Simulation summary

Task: estimate the r2SCAN result for the (001) surface of CsSrP (P4/nmm).
Answer: ionization potential (IP) 1.88 eV